{"compound": "Tl3Y2BiS6", "space_group": "C2/m", "method": "r2SCAN+rVV10", "V_zz(Y) [×10²¹ V/m²]": 1.64, "η of the EFG at Y": 0.00, "V_zz(Bi) [×10²¹ V/m²]": -4.59, "η of the EFG at Bi": 0.09, "magnitude of the Bi quadrupole coupling constant [MHz]": 46.9, "highest ν_NQR(Bi) [MHz]": 7.81}
{"compound": "BaIr2GeB", "space_group": "I4mm", "method": "r2SCAN meta-GGA", "V_zz(Ba) [×10²¹ V/m²]": -16.4, "η of the EFG at Ba": 0.00, "magnitude of the Ba quadrupole coupling constant [MHz]": 93.8, "highest ν_NQR(Ba) [MHz]": 46.9, "V_zz(Ge) [×10²¹ V/m²]": -5.86, "η of the EFG at Ge": 0.00}
{"compound": "CaMg3Au2", "space_group": "Pmc2_1", "method": "r2SCAN meta-GGA", "V_zz(Ca) [×10²¹ V/m²]": 0.99, "η of the EFG at Ca": 0.17, "magnitude of the Ca quadrupole coupling constant [MHz]": 0.980, "highest ν_NQR(Ca) [MHz]": 0.209}
{"compound": "YIrAl", "space_group": "Pbcm", "method": "r2SCAN meta-GGA", "V_zz(Y) [×10²¹ V/m²]": 7.60, "η of the EFG at Y": 0.46, "V_zz(Al) [×10²¹ V/m²]": -2.45, "η of the EFG at Al": 0.24, "magnitude of the Al quadrupole coupling constant [MHz]": 8.69, "highest ν_NQR(Al) [MHz]": 2.58}
{"compound": "GdNHBr", "space_group": "P63mc", "method": "r2SCAN+rVV10", "V_zz(Br) [×10²¹ V/m²]": 6.96, "η of the EFG at Br": 0.00, "magnitude of the Br quadrupole coupling constant [MHz]": 52.0, "highest ν_NQR(Br) [MHz]": 26.0}
{"compound": "NbW5Mo2", "space_group": "I4/mmm", "method": "r2SCAN meta-GGA", "V_zz(Nb) [×10²¹ V/m²]": -0.49, "η of the EFG at Nb": 0.00, "magnitude of the Nb quadrupole coupling constant [MHz]": 3.80, "highest ν_NQR(Nb) [MHz]": 0.633, "V_zz(Mo) [×10²¹ V/m²]": -2.07, "η of the EFG at Mo": 0.25}
{"compound": "Sr2AlSiP", "space_group": "P2_1/m", "method": "r2SCAN+rVV10", "V_zz(Al) [×10²¹ V/m²]": 5.07, "η of the EFG at Al": 0.24, "magnitude of the Al quadrupole coupling constant [MHz]": 18.0, "highest ν_NQR(Al) [MHz]": 5.33, "V_zz(Si) [×10²¹ V/m²]": 1.37, "η of the EFG at Si": 0.28}
{"compound": "La3O3Se", "space_group": "R-3", "method": "r2SCAN meta-GGA", "V_zz(La) [×10²¹ V/m²]": 4.49, "η of the EFG at La": 0.19, "magnitude of the La quadrupole coupling constant [MHz]": 22.4, "highest ν_NQR(La) [MHz]": 4.77, "V_zz(O) [×10²¹ V/m²]": -1.11, "η of the EFG at O": 0.39}